Relaxed structures from a DFT study of these cases:
- an O vacancy with added 2 H near the interface of SiO2 on Si0.75Ge0.25(001) strained to Si
- an O vacancy near the interface of SiO2 on Si0.75Ge0.25(001) strained to Si

They can include metastable forms and reference structures, such as a clean host or a free molecule. Learned potentials proposed many of the starting structures, and made any amorphous part.

A periodic cell (Ge20H8O68Si113), relaxed in r2SCAN:
209
Lattice="10.8886 0 0 0 10.8886 0 0.5327 0.1803 30.2467" pbc="T T T"
O 2.836 8.186 0.141
O 8.348 2.7 0.239
Si 4.426 4.107 0.634
Si 1.678 7.091 0.589
Si 3.957 9.309 0.621
Si 1.304 1.272 0.706
Si 9.164 9.098 0.741
Si 7.269 1.557 0.755
Si 9.464 3.77 0.826
Si 7.476 7.37 0.754
Si 2.834 5.406 1.842
Si 5.602 8.194 1.935
Si 2.847 0.028 1.965
Si 5.704 2.76 2.05
Si 8.345 5.515 1.96
Si 0.118 8.194 1.96
Si 8.31 10.842 2.089
Si 0.066 2.599 2.171
Si 4.234 1.395 3.32
Si 1.521 4.062 3.313
Si 4.225 6.767 3.255
Si 1.49 9.543 3.341
Si 7.022 4.143 3.393
Si 9.721 6.798 3.372
Si 6.871 9.543 3.402
Si 9.632 1.27 3.514
Si 2.894 2.751 4.707
Ge 5.554 5.437 4.741
Si 2.89 8.161 4.652
Si 8.316 8.179 4.706
Si 8.33 2.747 4.777
Ge 0.16 5.401 4.756
Ge 0.142 10.812 4.839
Ge 5.526 10.901 4.784
Ge 1.538 1.387 6.15
Ge 1.557 6.821 6.129
Ge 6.964 6.833 6.143
Si 4.174 9.491 6.138
Ge 6.948 1.401 6.171
Si 4.21 4.067 6.154
Si 9.681 4.05 6.177
Si 9.626 9.468 6.191
Si 5.564 2.743 7.549
Si 2.891 5.434 7.543
Si 8.322 5.421 7.519
Si 0.133 8.14 7.529
Si 5.563 8.186 7.528
Si 2.861 10.861 7.53
Si 8.306 10.879 7.546
Si 0.145 2.718 7.559
Si 4.203 1.363 8.874
Si 9.653 1.363 8.917
Si 1.536 4.056 8.899
Si 6.964 4.075 8.893
Si 4.224 6.823 8.913
Si 9.673 6.776 8.885
Si 1.493 9.501 8.885
Si 6.932 9.526 8.9
Si 8.318 8.154 10.22
Si 2.898 2.715 10.277
Si 8.315 2.746 10.29
Ge 5.593 5.428 10.292
Ge 11.031 5.394 10.28
Si 2.863 8.189 10.28
Ge 11.007 10.843 10.29
Ge 5.532 10.89 10.285
Ge 1.545 1.337 11.683
Ge 6.906 1.412 11.695
Si 4.232 4.059 11.689
Si 9.678 4.055 11.707
Ge 1.53 6.79 11.695
Ge 7.002 6.824 11.695
Si 4.164 9.549 11.707
Si 9.62 9.457 11.655
Si 11.05 2.687 13.041
Si 10.965 8.109 13.046
Si 5.563 8.201 13.002
Si 8.238 10.816 12.973
Si 2.926 5.413 13.076
Si 8.388 5.455 13.1
Si 5.55 2.775 13.153
Si 2.838 10.866 13.172
Si 9.643 1.237 14.254
Si 1.552 4.031 14.396
Si 4.299 6.841 14.4
Si 1.444 9.37 14.428
Si 6.888 9.518 14.4
Si 4.167 1.424 14.541
Si 7.034 4.126 14.454
Si 9.695 6.807 14.556
Si 8.423 2.666 15.64
Si 10.906 10.731 15.67
Si 2.828 8.021 15.802
Si 8.301 8.279 15.81
Ge 5.55 10.897 15.838
Si 3.053 3.013 15.928
Ge 0.287 5.403 15.859
Ge 5.846 5.674 15.853
O 1.091 0.916 16.301
Si 3.948 4.913 16.89
Si 7.2 1.256 17.011
Si 10.09 3.625 16.981
Si 3.94 9.615 17.072
Si 9.314 9.878 17.18
Si 0.847 2.035 17.444
Si 1.814 6.512 17.355
Ge 6.914 7.243 17.449
O 2.368 2.645 17.454
O 8.261 0.176 17.639
H 3.001 10.551 17.75
O 0.764 7.694 17.991
O 6.537 2.191 18.202
H 9.607 3.974 18.334
O 4.719 4.173 18.513
Si 5.32 8.602 18.594
O 9.633 9.152 18.624
H 2.019 5.838 18.685
O 0.361 1.231 18.769
Si 6.227 3.507 19.043
O 7.414 4.583 19.023
H 4.008 3.94 19.141
O 9.557 6.487 19.134
Si 10.491 7.839 19.077
Si 7.973 6.119 19.318
O 5.954 9.864 19.46
O 4.744 7.556 19.747
Si 10.945 1.244 20.348
O 5.846 3.119 20.543
O 11.073 8.16 20.565
O 9.353 1.191 20.712
O 0.696 2.611 20.907
O 7.747 6.321 20.932
O 4.657 0.8 21.009
Si 5.66 10.417 20.953
O 0.723 10.789 20.972
O 3.303 3.04 21.077
Si 4.727 2.355 21.43
Si 4.571 7.687 21.359
O 1.614 4.967 21.647
Si 10.952 9.427 21.563
O 7.053 10.926 21.571
O 3.051 7.275 21.726
Si 8.622 0.247 21.824
Si 1.838 3.353 21.756
O 4.947 9.213 21.781
O 9.369 9.701 21.826
O 5.535 6.683 22.17
Si 7.033 6.121 22.377
Si 2.353 6.081 22.565
O 6.998 4.558 22.829
O 5.189 2.578 22.957
O 0.8 9.126 22.96
O 1.731 2.754 23.246
O 8.785 0.938 23.27
O 3.508 5.254 23.342
O 7.729 6.964 23.573
O 1.36 6.682 23.678
Si 6.219 3.515 23.803
H 2.124 3.205 24.002
Si 0.677 8.065 24.167
O 10.032 7.752 24.478
O 7.215 2.545 24.617
Si 8.108 1.196 24.707
O 5.373 4.37 24.885
Si 3.946 5.12 24.884
Si 8.594 7.22 24.92
O 7.196 10.798 25.126
O 2.776 4.191 25.527
O 1.379 8.648 25.48
O 4.058 6.572 25.562
O 9.322 1.446 25.743
O 8.738 5.815 25.73
O 7.958 8.364 25.884
O 5.442 8.833 25.944
Si 6.89 9.558 26.139
H 2.849 10.614 26.087
O 0.767 2.693 26.368
Si 2.153 9.452 26.65
Si 4.548 7.668 26.654
Si 2.044 3.569 26.832
Si 10.165 2.242 26.863
O 9.368 3.618 27.203
Si 8.979 5.197 27.211
O 3.247 8.406 27.276
O 3.122 2.624 27.573
O 5.288 4.165 27.643
O 6.939 10.193 27.634
O 1.633 4.797 27.786
O 5.406 6.845 27.765
O 1.089 9.965 27.757
O 10.19 6.039 27.915
O 5.381 1.454 27.96
O 7.607 5.369 28.039
O 10.361 1.199 28.093
Si 4.577 2.826 28.246
Si 6.027 5.453 28.326
Si 6.167 0.24 28.711
Si 0.591 5.538 28.774
Si 11.034 10.776 28.791
O 9.928 9.757 29.408
O 1.397 6.736 29.499
O 5.119 10.197 29.524
H 7.728 7.317 29.564
O 7.237 0.942 29.689
O 4.438 3.119 29.833
O 10.93 4.455 29.83
O 5.783 5.365 29.931
H 2.367 2.408 29.977
O 0.987 0.348 30.085

A periodic cell (Ge20H8O68Si113, charge +2), relaxed in r2SCAN:
209
Lattice="10.8886 0 0 0 10.8886 0 0.5327 0.1803 30.2467" pbc="T T T"
O 2.832 8.194 0.149
O 8.355 2.702 0.246
Si 4.42 4.112 0.599
Si 1.67 7.1 0.559
Si 3.956 9.318 0.596
Si 1.291 1.264 0.667
Si 7.27 1.561 0.729
Si 7.463 7.363 0.72
Si 9.151 9.095 0.702
Si 9.473 3.776 0.806
Si 2.834 5.413 1.831
Si 2.843 0.038 1.946
Si 8.337 5.52 1.945
Si 0.105 8.204 1.945
Si 5.601 8.195 1.919
Si 5.697 2.766 2.033
Si 8.315 10.84 2.077
Si 0.085 2.606 2.155
Si 4.222 6.774 3.226
Si 4.234 1.397 3.291
Si 1.525 4.07 3.292
Si 9.717 6.802 3.345
Si 1.489 9.551 3.304
Si 7.018 4.145 3.359
Si 6.873 9.543 3.377
Si 9.638 1.279 3.478
Si 2.889 8.169 4.642
Si 2.897 2.753 4.697
Ge 0.161 5.409 4.741
Ge 5.558 5.449 4.724
Si 8.316 8.18 4.7
Si 8.33 2.755 4.764
Ge 0.146 10.816 4.822
Ge 5.528 10.908 4.768
Ge 1.54 1.386 6.124
Ge 6.951 1.401 6.144
Si 4.223 4.071 6.12
Ge 1.554 6.826 6.104
Ge 6.965 6.831 6.124
Si 4.179 9.498 6.112
Si 9.687 4.057 6.15
Si 9.635 9.473 6.162
Si 0.147 2.721 7.549
Si 5.573 2.752 7.542
Si 2.898 5.438 7.521
Si 8.328 5.422 7.517
Si 0.141 8.149 7.525
Si 5.562 8.19 7.52
Si 2.869 10.866 7.527
Si 8.314 10.883 7.531
Si 4.213 1.371 8.855
Si 9.658 1.363 8.894
Si 1.553 4.059 8.863
Si 6.976 4.072 8.885
Si 4.226 6.817 8.885
Si 9.676 6.785 8.863
Si 1.504 9.507 8.873
Si 6.941 9.531 8.869
Si 8.315 8.162 10.213
Si 2.908 2.729 10.271
Si 8.321 2.73 10.299
Ge 5.594 5.431 10.288
Ge 11.049 5.401 10.255
Si 2.873 8.184 10.275
Ge 5.555 10.9 10.274
Ge 11.015 10.857 10.293
Si 9.617 9.469 11.635
Ge 1.559 1.358 11.666
Ge 6.91 1.406 11.712
Si 9.713 4.048 11.666
Si 4.248 4.053 11.685
Ge 1.536 6.787 11.672
Ge 6.993 6.833 11.675
Si 4.2 9.537 11.668
Si 8.391 5.435 13.031
Si 10.956 8.109 13.018
Si 5.576 8.213 13.032
Si 8.246 10.806 13.003
Si 11.073 2.706 13.064
Si 2.937 5.42 13.067
Si 2.886 10.877 13.116
Si 5.553 2.775 13.186
Si 9.639 1.271 14.253
Si 1.456 9.427 14.317
Si 1.575 4.076 14.413
Si 7.064 4.156 14.432
Si 4.274 6.849 14.398
Si 9.644 6.799 14.477
Si 6.899 9.516 14.454
Si 4.162 1.385 14.551
Si 10.934 10.745 15.608
Si 8.396 2.644 15.687
Si 2.817 8.135 15.717
Ge 11.077 5.421 15.802
Ge 5.835 5.735 15.823
Si 8.277 8.188 15.836
Ge 5.59 10.916 15.925
Si 2.991 2.956 15.963
O 1.076 0.929 16.3
H 5.849 2.803 16.373
Si 4.911 3.882 16.817
Si 10.069 3.631 16.976
Si 1.758 6.595 17.13
Si 3.977 9.592 17.1
Si 9.441 9.737 17.116
Si 7.325 1.171 17.179
Si 0.794 2.025 17.471
O 2.283 2.698 17.457
H 2.804 5.637 17.579
Ge 6.955 7.131 17.55
O 8.395 10.895 17.62
H 3.034 10.515 17.794
H 9.622 4.035 18.317
O 5.138 3.94 18.436
O 6.933 1.973 18.544
O 1.096 7.266 18.457
O 9.978 8.977 18.459
Si 5.343 8.549 18.64
O 11.201 1.196 18.766
Si 6.429 3.352 19.234
O 9.613 6.427 19.229
Si 10.636 7.698 19.223
O 7.64 4.437 19.269
Si 8.051 6.004 19.456
O 5.926 9.852 19.463
O 4.737 7.521 19.764
Si 10.942 1.243 20.367
O 9.354 1.192 20.728
O 5.917 3.055 20.71
O 11.052 8.159 20.707
O 0.711 2.62 20.856
O 7.767 6.358 21.018
Si 5.655 10.4 20.979
O 0.731 10.792 20.991
O 4.655 0.774 21.069
O 3.297 2.983 21.253
Si 4.561 7.657 21.383
Si 4.732 2.326 21.532
O 1.609 4.976 21.608
O 7.066 10.884 21.563
O 3.031 7.285 21.733
Si 10.963 9.467 21.662
Si 1.807 3.359 21.779
O 4.968 9.175 21.793
Si 8.611 0.279 21.858
O 9.387 9.75 21.923
O 5.507 6.633 22.185
Si 7.008 6.107 22.44
Si 2.327 6.078 22.551
O 7.003 4.546 22.892
O 5.2 2.525 23.071
O 0.825 9.18 23.054
O 8.72 1.032 23.275
O 1.519 2.83 23.275
O 3.474 5.254 23.343
O 7.657 6.983 23.635
O 1.33 6.681 23.662
Si 6.212 3.513 23.873
H 1.984 3.22 24.022
Si 0.661 8.049 24.196
O 10.003 7.746 24.452
Si 8.089 1.226 24.739
O 7.206 2.583 24.742
O 5.355 4.41 24.916
Si 3.921 5.138 24.878
Si 8.579 7.226 24.939
O 7.198 10.803 25.132
O 2.761 4.203 25.532
O 4.02 6.594 25.562
O 1.329 8.557 25.562
O 8.732 5.816 25.743
O 9.324 1.426 25.767
O 7.975 8.369 25.926
O 5.451 8.835 25.934
H 2.789 10.585 26.014
Si 6.896 9.559 26.133
O 0.76 2.694 26.378
Si 4.545 7.681 26.64
Si 2.14 9.434 26.646
Si 2.038 3.571 26.823
Si 10.161 2.243 26.868
O 9.366 3.616 27.229
Si 8.971 5.193 27.213
O 3.268 8.438 27.294
O 3.111 2.622 27.573
O 6.939 10.191 27.637
O 5.283 4.167 27.65
O 1.638 4.795 27.795
O 5.404 6.852 27.755
O 1.118 9.982 27.787
O 10.176 6.042 27.929
O 5.38 1.463 27.961
O 10.364 1.215 28.12
O 7.607 5.366 28.06
Si 4.566 2.83 28.23
Si 6.023 5.463 28.306
Si 6.166 0.246 28.687
Si 0.589 5.546 28.753
Si 11.027 10.778 28.783
O 9.911 9.746 29.382
O 1.391 6.752 29.485
H 7.709 7.31 29.536
O 5.118 10.212 29.521
O 7.234 0.942 29.684
O 4.416 3.119 29.83
O 10.951 4.475 29.845
H 2.34 2.368 29.904
O 5.77 5.38 29.924
O 0.931 0.32 30.133

A periodic cell (Ge20H8O68Si113, charge +2), relaxed in r2SCAN:
209
Lattice="10.8886 0 0 0 10.8886 0 0.5327 0.1803 30.2467" pbc="T T T"
O 2.828 8.192 0.148
O 8.341 2.706 0.24
Si 4.416 4.111 0.624
Si 1.67 7.098 0.582
Si 3.95 9.314 0.614
Si 1.295 1.273 0.699
Si 7.264 1.562 0.748
Si 7.463 7.371 0.742
Si 9.153 9.097 0.731
Si 9.459 3.774 0.819
Si 2.824 5.411 1.835
Si 8.334 5.519 1.949
Si 5.593 8.197 1.927
Si 2.842 0.035 1.956
Si 5.696 2.765 2.041
Si 0.107 8.2 1.953
Si 8.304 10.845 2.081
Si 0.061 2.604 2.165
Si 4.215 6.771 3.243
Si 4.227 1.399 3.308
Si 1.511 4.067 3.302
Si 1.484 9.551 3.326
Si 7.013 4.148 3.381
Si 9.711 6.801 3.358
Si 6.862 9.545 3.389
Si 9.625 1.273 3.503
Si 2.882 8.167 4.636
Si 2.883 2.752 4.69
Ge 0.147 5.404 4.741
Ge 5.544 5.441 4.727
Si 8.306 8.182 4.69
Si 8.322 2.752 4.763
Ge 0.136 10.817 4.824
Ge 5.517 10.903 4.77
Ge 1.529 1.391 6.138
Si 4.196 4.07 6.131
Ge 1.543 6.827 6.107
Ge 6.954 6.836 6.127
Si 4.165 9.494 6.123
Ge 6.938 1.403 6.153
Si 9.67 4.057 6.163
Si 9.62 9.472 6.167
Si 0.132 2.724 7.544
Si 5.548 2.747 7.523
Si 2.873 5.435 7.515
Si 8.309 5.426 7.506
Si 11.011 8.146 7.506
Si 5.553 8.188 7.513
Si 2.853 10.864 7.516
Si 8.3 10.879 7.521
Si 4.194 1.371 8.854
Si 9.636 1.365 8.894
Si 1.517 4.069 8.881
Si 6.941 4.077 8.87
Si 4.209 6.814 8.88
Si 9.658 6.793 8.864
Si 1.484 9.498 8.866
Si 6.93 9.531 8.877
Si 2.888 2.729 10.25
Si 2.856 8.173 10.247
Si 8.304 8.159 10.21
Si 8.279 2.738 10.259
Ge 5.571 5.427 10.273
Ge 11.009 5.414 10.261
Ge 10.994 10.845 10.263
Ge 5.54 10.905 10.255
Ge 1.53 1.353 11.643
Si 4.191 9.525 11.637
Si 9.599 9.48 11.635
Ge 6.89 1.418 11.706
Si 4.216 4.056 11.679
Si 9.622 4.071 11.65
Ge 1.52 6.796 11.681
Ge 6.972 6.827 11.676
Si 10.989 2.706 12.959
Si 10.949 8.129 13.014
Si 5.572 8.225 13.001
Si 8.228 10.824 12.988
Si 2.913 5.407 13.069
Si 8.318 5.426 13.081
Si 2.878 10.855 13.064
Si 5.518 2.784 13.171
Si 9.611 1.308 14.238
Si 1.485 4.018 14.326
Si 1.445 9.459 14.327
Si 4.282 6.854 14.371
Si 6.9 9.526 14.435
Si 4.206 1.309 14.51
Si 6.975 4.126 14.515
Si 9.627 6.826 14.463
Si 10.998 10.882 15.578
Si 8.37 2.642 15.713
Si 2.865 8.175 15.697
Si 2.574 2.488 15.769
Ge 11.022 5.351 15.759
Si 8.353 8.289 15.813
Ge 5.87 5.836 15.869
Ge 5.605 10.896 15.938
H 3.934 3.603 16.006
O 1.168 1.22 16.2
Si 1.639 6.667 16.978
Si 9.989 3.671 17.055
Si 4.359 4.606 17.086
Si 3.964 9.621 17.133
Si 9.534 9.835 17.116
Si 7.328 1.159 17.187
O 2.301 2.809 17.424
H 3.015 5.45 17.371
Ge 7.008 7.281 17.54
Si 0.784 2.168 17.571
O 8.436 10.931 17.672
H 2.986 10.552 17.769
O 4.979 3.864 18.358
H 9.555 4.09 18.392
O 1.123 7.163 18.424
O 10.107 8.992 18.399
O 6.859 2.025 18.485
Si 5.353 8.599 18.654
O 0.384 1.168 18.755
O 7.484 4.546 19.125
Si 6.336 3.4 19.155
O 9.6 6.455 19.195
Si 10.666 7.685 19.197
Si 8.015 6.074 19.422
O 5.946 9.894 19.47
O 4.772 7.534 19.76
Si 10.974 1.227 20.374
O 5.864 3.127 20.644
O 9.385 1.178 20.716
O 11.11 8.149 20.666
O 0.73 2.625 20.821
O 4.677 0.804 21.048
O 7.785 6.339 21.004
Si 5.671 10.427 20.991
O 0.764 10.777 20.982
O 3.287 2.989 21.241
Si 4.583 7.669 21.388
Si 4.733 2.356 21.514
O 1.617 4.986 21.607
Si 10.988 9.445 21.645
O 7.087 10.902 21.566
O 3.056 7.275 21.72
Si 1.804 3.37 21.782
O 4.971 9.196 21.783
Si 8.64 0.261 21.857
O 9.404 9.72 21.853
O 5.54 6.653 22.178
Si 7.036 6.111 22.445
Si 2.35 6.078 22.562
O 7.019 4.548 22.876
O 5.229 2.539 23.034
O 0.831 9.163 23.037
O 8.777 0.982 23.279
O 1.498 2.823 23.26
O 3.494 5.244 23.341
O 7.696 6.985 23.625
O 1.352 6.688 23.66
Si 6.237 3.511 23.866
H 1.922 3.209 24.036
Si 0.678 8.051 24.208
O 10.022 7.744 24.457
Si 8.12 1.204 24.741
O 7.24 2.564 24.694
O 5.369 4.392 24.905
Si 3.932 5.123 24.89
Si 8.597 7.224 24.956
O 7.212 10.792 25.123
O 2.763 4.193 25.526
O 1.358 8.584 25.548
O 4.038 6.584 25.554
O 8.739 5.812 25.746
O 9.347 1.419 25.763
O 7.988 8.375 25.923
O 5.462 8.822 25.926
H 2.815 10.595 26.05
Si 6.9 9.559 26.145
O 0.769 2.695 26.373
Si 4.558 7.67 26.645
Si 2.156 9.441 26.669
Si 2.043 3.571 26.838
Si 10.174 2.238 26.879
O 9.367 3.608 27.215
Si 8.978 5.186 27.225
O 3.277 8.424 27.29
O 3.119 2.622 27.575
O 5.285 4.163 27.649
O 6.934 10.198 27.637
O 5.417 6.842 27.75
O 1.638 4.799 27.796
O 1.113 9.97 27.789
O 10.186 6.035 27.924
O 5.379 1.458 27.963
O 10.376 1.206 28.118
O 7.609 5.357 28.058
Si 4.571 2.827 28.247
Si 6.027 5.452 28.324
Si 6.162 0.244 28.708
Si 0.591 5.541 28.773
Si 11.035 10.773 28.804
O 9.92 9.751 29.403
O 1.391 6.746 29.498
O 5.114 10.203 29.526
H 7.711 7.319 29.555
O 7.231 0.941 29.693
O 4.424 3.119 29.837
O 10.939 4.463 29.843
O 5.768 5.374 29.932
H 2.344 2.396 29.952
O 0.962 0.33 30.126

A periodic cell (Ge20H8O68Si113, charge +1, net moment 1 μB), relaxed in r2SCAN:
209
Lattice="10.8886 0 0 0 10.8886 0 0.5327 0.1803 30.2467" pbc="T T T"
O 2.815 8.202 0.148
O 8.333 2.712 0.245
Si 4.403 4.121 0.616
Si 1.655 7.108 0.574
Si 3.937 9.325 0.609
Si 1.277 1.278 0.686
Si 7.251 1.571 0.744
Si 7.449 7.377 0.734
Si 9.137 9.106 0.72
Si 9.449 3.785 0.818
Si 2.815 5.422 1.835
Si 8.321 5.529 1.95
Si 5.583 8.206 1.925
Si 2.827 0.046 1.953
Si 5.681 2.775 2.04
Si 0.091 8.212 1.951
Si 8.295 10.852 2.082
Si 0.059 2.616 2.163
Si 4.206 6.782 3.237
Si 4.216 1.406 3.303
Si 1.506 4.078 3.301
Si 1.471 9.56 3.317
Si 7.002 4.155 3.372
Si 9.7 6.811 3.354
Si 6.854 9.553 3.387
Si 9.62 1.285 3.493
Si 2.872 8.178 4.641
Si 2.879 2.762 4.698
Ge 0.142 5.418 4.745
Ge 5.54 5.455 4.728
Si 8.299 8.189 4.699
Si 8.314 2.763 4.765
Ge 0.129 10.825 4.826
Ge 5.51 10.916 4.773
Ge 1.522 1.397 6.132
Si 4.203 4.079 6.129
Ge 1.538 6.837 6.108
Ge 6.948 6.841 6.129
Si 4.158 9.505 6.12
Ge 6.934 1.412 6.151
Si 9.668 4.065 6.158
Si 9.616 9.481 6.168
Si 11.018 2.73 7.547
Si 5.555 2.759 7.541
Si 2.879 5.448 7.517
Si 8.308 5.431 7.514
Si 5.545 8.198 7.518
Si 11.01 8.158 7.522
Si 2.85 10.876 7.525
Si 8.296 10.891 7.528
Si 4.194 1.379 8.859
Si 9.638 1.372 8.897
Si 1.533 4.071 8.865
Si 6.956 4.083 8.888
Si 4.206 6.827 8.887
Si 9.657 6.795 8.865
Si 1.482 9.518 8.875
Si 6.922 9.542 8.871
Ge 11.029 5.409 10.247
Si 8.297 8.172 10.206
Si 2.888 2.739 10.262
Si 8.302 2.741 10.292
Ge 5.573 5.441 10.281
Si 2.854 8.195 10.264
Ge 5.536 10.909 10.27
Ge 10.994 10.867 10.287
Si 9.594 9.48 11.633
Ge 1.539 1.371 11.663
Ge 6.891 1.417 11.711
Si 4.226 4.064 11.682
Si 9.693 4.059 11.664
Ge 1.514 6.801 11.667
Ge 6.973 6.844 11.67
Si 4.178 9.546 11.666
Si 8.372 5.447 13.018
Si 10.936 8.12 13.007
Si 5.555 8.221 13.019
Si 8.225 10.817 12.997
Si 11.053 2.717 13.052
Si 2.914 5.433 13.054
Si 2.866 10.887 13.102
Si 5.532 2.786 13.176
Si 9.619 1.283 14.249
Si 1.432 9.441 14.31
Si 1.553 4.09 14.405
Si 7.042 4.172 14.422
Si 4.252 6.861 14.39
Si 6.874 9.526 14.447
Si 4.139 1.396 14.545
Si 9.621 6.813 14.468
Si 10.912 10.757 15.598
Si 8.371 2.657 15.673
Si 2.795 8.15 15.704
Ge 11.052 5.433 15.787
Ge 5.809 5.742 15.81
Si 8.255 8.199 15.823
Si 2.968 2.965 15.947
Ge 5.567 10.928 15.913
O 1.056 0.928 16.31
H 5.829 2.815 16.371
Si 4.884 3.894 16.804
Si 10.046 3.642 16.962
Si 1.732 6.609 17.11
Si 3.955 9.603 17.095
Si 9.417 9.749 17.099
Si 7.302 1.183 17.165
O 2.26 2.713 17.447
Si 0.772 2.041 17.461
Ge 6.93 7.143 17.537
H 2.78 5.653 17.564
O 8.373 10.909 17.614
H 3.013 10.523 17.794
H 9.599 4.046 18.304
O 5.111 3.949 18.427
O 1.072 7.277 18.444
O 6.913 1.983 18.538
O 9.954 8.992 18.45
Si 5.323 8.557 18.628
O 11.183 1.227 18.77
Si 6.405 3.364 19.219
O 9.59 6.44 19.226
Si 10.612 7.71 19.205
O 7.615 4.45 19.265
Si 8.024 6.02 19.441
O 5.912 9.856 19.463
O 4.718 7.533 19.763
Si 10.918 1.259 20.365
O 9.33 1.204 20.73
O 5.894 3.069 20.7
O 11.034 8.17 20.693
O 0.681 2.63 20.88
O 7.746 6.368 21.012
Si 5.635 10.409 20.971
O 0.706 10.804 20.986
O 4.635 0.785 21.06
O 3.273 2.99 21.25
Si 4.543 7.67 21.378
Si 4.713 2.337 21.521
O 1.589 4.985 21.622
Si 10.939 9.474 21.647
O 7.041 10.897 21.569
O 3.015 7.292 21.735
Si 1.789 3.366 21.788
O 4.943 9.189 21.792
Si 8.589 0.284 21.856
O 9.362 9.753 21.91
O 5.491 6.651 22.188
Si 6.992 6.12 22.434
Si 2.312 6.089 22.557
O 6.981 4.559 22.888
O 0.8 9.188 23.041
O 5.18 2.537 23.061
O 8.709 1.024 23.279
O 1.515 2.837 23.287
O 3.458 5.265 23.349
O 7.646 6.99 23.632
O 1.316 6.697 23.666
Si 6.192 3.521 23.866
H 1.971 3.239 24.034
Si 0.644 8.067 24.192
O 9.987 7.762 24.454
Si 8.073 1.232 24.74
O 7.191 2.589 24.727
O 5.337 4.411 24.915
Si 3.905 5.145 24.885
Si 8.562 7.237 24.94
O 7.179 10.813 25.139
O 2.743 4.215 25.54
O 4.009 6.602 25.565
O 1.315 8.589 25.55
O 8.719 5.828 25.744
O 9.307 1.441 25.766
O 7.956 8.381 25.924
O 5.432 8.844 25.942
H 2.783 10.602 26.031
Si 6.877 9.57 26.143
O 0.744 2.704 26.384
Si 4.527 7.688 26.648
Si 2.123 9.449 26.653
Si 2.022 3.581 26.835
Si 10.144 2.253 26.873
O 9.347 3.628 27.224
Si 8.957 5.205 27.217
O 3.244 8.442 27.292
O 3.098 2.631 27.575
O 6.92 10.203 27.644
O 5.268 4.176 27.652
O 1.621 4.805 27.804
O 5.384 6.859 27.761
O 1.094 9.993 27.785
O 10.164 6.051 27.928
O 5.363 1.471 27.964
O 10.344 1.221 28.119
O 7.588 5.38 28.056
Si 4.552 2.84 28.24
Si 6.006 5.47 28.318
Si 6.147 0.256 28.702
Si 0.572 5.554 28.768
Si 11.009 10.789 28.793
O 9.898 9.759 29.393
O 1.373 6.76 29.494
H 7.699 7.325 29.547
O 5.097 10.219 29.525
O 7.216 0.953 29.691
O 4.404 3.131 29.835
O 10.924 4.479 29.844
H 2.329 2.39 29.931
O 5.756 5.386 29.93
O 0.927 0.341 30.126
